With SevenNet-0 (machine-learned potential), we obtain for K10PdPtAg2O4 [I4/mmm, #139] an E_form of -0.77 eV/atom.